First-principles data

According to GLLB-SC, a 2D slab of ordered In0.5Ga0.5Se has a theoretical E_gap of 2.41 eV.